With PBEsol, we obtain for W randomly substituted for Ti in TiSi<sub>2</sub> (Fddd) (concentration 19% on the titanium sublattice, 6.2 per 100 sites overall) a typical d<sub>NN</sub>(W–W) of 4.16 Å, a typical interatomic distance from tungsten to the closest titanium atom of 3.16 Å, a typical interatomic distance from tungsten to the closest silicon atom of 2.54 Å, a typical d<sub>NN</sub>(Ti–Ti) of 3.16 Å, a typical interatomic distance from titanium to the closest silicon atom of 2.52 Å and a typical d<sub>NN</sub>(Si–Si) of 2.50 Å.